DFT (PBEsol) run on orthorhombic TaMoN2 (space group Imm2, orthorhombic) finished: lattice constant a = 2.898 Å, lattice constant b = 11.47 Å, lattice constant c = 4.919 Å, density = 12.39 g/cm³, mean distance to the nearest neighbour = 2.181 Å, shortest distance between two atoms = 2.176 Å
DFT (PBE) run on Pd6NiPtGe4Si4 (space group Cm) (remark: doubtful: it includes the strain energy of another functional's geometry) finished: formation energy = -0.46 eV/atom
DFT (PBEsol) run on tetragonal NiCuAl2 (space group P4/mmm, tetragonal), (110) surface, 8.2 Å thick finished: surface energy = 1.51 J/m2
PBE+D3(BJ) run on rhombohedral Bi2Se3 (space group R-3m), sheet, 2 layers finished: cleavage energy = 0.41 J/m2
DFT (PBE) run on orthorhombic TiSnS4 (space group Imma, orthorhombic), (110) surface, 5.1 Å thick finished: electron affinity = 5.17 eV
DFT (LDA) run on orthorhombic Rb2PdTe2 (space group Immm, orthorhombic), (100) surface, 4.0 Å thick finished: surface energy = 0.55 J/m2
DFT (LDA) run on trigonal MgCdZn4O6 (space group P3m1, trigonal) finished: lattice constant a = 3.241 Å, lattice constant c = 15.93 Å
DFT (r2SCAN) run on cubic Al4AsP3 (space group P-43m, cubic) finished: hole mass (harmonic mean over directions) = 0.341 m_e, shear modulus (Hill average) = 50.35 GPa, Young's modulus (Hill average) = 126.7 GPa, highest zone-centre vibration of the computed cell = 428.8 cm⁻¹, energy of mixing from AlAs and AlP in the F-43m structure = 5.419 meV/atom, Poisson's ratio (Hill average) = 0.258
MACE-MPA-0 (machine-learned potential) run on cubic MnCoAlSi (space group F-43m, cubic), (110) surface, 5.9 Å thick finished: surface energy = 1.53 J/m2
DFT (r2SCAN) run on TaNb2N3, (10-10)-oriented film, ~7 Å thick ({11-20} of the parent hexagonal lattice) finished: work function = 4.29 eV
DFT (PBEsol) run on orthorhombic Ge2Si5C (space group Pmm2, orthorhombic), neutral carbon vacancy, 32-atom supercell, elemental reference states finished: formation energy = 0.62 eV
r2SCAN+rVV10 run on trigonal SnGe2SSe2 (space group P3m1, trigonal), (11-20) surface, 7.9 Å thick finished: computed band gap = 0.96 eV
DFT (PBEsol) run on orthorhombic CuGaO2 (space group Pna2_1, orthorhombic), (100) surface, 5.3 Å thick finished: surface energy = 0.54 J/m2
DFT (PBEsol) run on rhombohedral PdNiSi4 (space group R-3m, rhombohedral), (11-20) surface, 7.9 Å thick finished: mean distance to the nearest neighbour = 2.360 Å, distance between the film's outermost nuclei = 6.062 Å, shortest distance between two atoms = 2.281 Å
DFT (PBE) run on Al2NP (space group R3m) finished: shear modulus (Hill average) = 52.24 GPa, Young's modulus (Hill average) = 135.2 GPa, elastic constant C11 = 175.1 GPa, elastic constant C12 = 76.94 GPa, elastic constant C13 = 54.43 GPa, elastic constant C33 = 269.5 GPa
DFT (PBEsol) run on orthorhombic Al3P2As (space group Imm2, orthorhombic), (010) surface, 11.7 Å thick finished: ionization energy = 5.52 eV
DFT (PBEsol) run on orthorhombic HfZrTi2N4 (space group Pmm2, orthorhombic), neutral hafnium vacancy, calculated in a cell of 32 atoms finished: mean outward shift of the defect site's first shell of neighbours = 0.080 Å, largest shift of a host atom = 0.090 Å
DFT (PBE) run on GaAl2Sb3, (11-20)-oriented film, slab thickness ca. 9 Å, Miller indices {110} in the underlying cubic lattice, Bi substitution at the outermost Sb positions finished: electron affinity = 3.80 eV
MACE-MPA-0 (machine-learned potential) run on tetragonal In4SnPb3 (space group I-42m, tetragonal) finished: volume = 30.1 Å³/atom
rigid-ion Morse (force field) run on Ba2SrSn3O9 (space group P-3m1) finished: bulk modulus = 154 GPa
DFT (r2SCAN) run on tetragonal LaNiSi (space group I4_1md, tetragonal), neutral lanthanum vacancy, 30-atom supercell, elemental reference states (remark: doubtful: it includes the strain energy of another functional's geometry) finished: formation energy = 4.12 eV
r2SCAN+rVV10 run on rhombohedral Hf3Se5Te (space group R3, rhombohedral) finished: computed smallest direct gap = 1.195 eV
DFT (PBE) run on hexagonal BaTaS3 (space group P6_3/mmc, hexagonal), (10-10) surface, 5.9 Å thick finished: work function = 2.73 eV
PET-OMat-S (machine-learned potential) run on ZrTi2NbB8 (space group Cmmm) finished: volume = 9.2 Å³/atom
DFT (PBEsol) run on orthorhombic In2Ga2P3As (space group Pmm2, orthorhombic), neutral antisite indium on the arsenic sublattice, calculated in a cell of 32 atoms finished: mean outward shift of the defect site's first shell of neighbours = 0.076 Å, largest shift of a host atom = 0.342 Å
PBE0@PBE run on orthorhombic RbYCdAs2 (space group Cmc2_1, orthorhombic), (010) surface, 22.5 Å thick finished: computed smallest direct gap = 1.660 eV
rev-vdW-DF2 run on trigonal V2NbC3 (space group P-3m1, trigonal) finished: density of states within about 0.4 eV of the Fermi level = 0.525 states/eV per atom
DFT (r2SCAN) run on orthorhombic RuPt (space group Pmn2_1, orthorhombic) finished: formation energy = 0.05 eV/atom
DFT (PBEsol) run on trigonal Cs2HfF6 (space group P-3, trigonal), neutral fluorine vacancy, calculated in a cell of 27 atoms finished: net spin moment of the cell = 1 μB, largest spin moment on one atom = 0.266 μB
DFT (PBEsol) run on monoclinic SnGeSi (space group C2/m, monoclinic), (100) surface, 12.4 Å layer with hydrogen surface passivation finished: ionization energy = 4.37 eV
DFT (LDA) run on Mo2S2SeTe, sheet (remark: doubtful) finished: electron affinity = 3.80 eV
DFT (r2SCAN) run on monoclinic Cd2Sn2AsP3 (space group C2, monoclinic), neutral antisite arsenic on the cadmium sublattice, calculated in a cell of 32 atoms (remark: doubtful) finished: net spin moment of the cell = 0.218 μB, largest spin moment on one atom = 0.036 μB